- Gd16MnSi7O40 (space group P1): r²SCAN (remark: the magnetic order is undecided) net spin moment 0.05 μ_B/atom
- chalcopyrite BeCN2: HSE06 net spin moment 0.00 μ_B/atom
- Ag2ZrO3 (space group C2/m): r²SCAN net spin moment 0.00 μ_B/atom
- Zr4As3 (space group I-43d, #220): r²SCAN net spin moment 0.00 μ_B/atom